Crystal	Theory	Remark	Γ_ex per path for adatom exchange with a surface atom at 25 °C [s⁻¹]	Γ_ex per path for adatom exchange with a surface atom at 100 °C [s⁻¹]	Γ_ex per path for adatom exchange with a surface atom at 250 °C [s⁻¹]	Γ_ex per path for adatom exchange with a surface atom at 400 °C [s⁻¹]
single W adatom on Cu(111) with Sb in a quarter of its top layer	transition-state theory on PBEsol with r2SCAN+rVV10's prefactor	not checked against measurements; the adatom is metastable, as it's lower once it enters or rearranges the surface; functionals disagree on its spin; the added element's arrangement is assumed; the prefactor is assumed, and may be tenfold off	0.056	34	50000	2.9e+06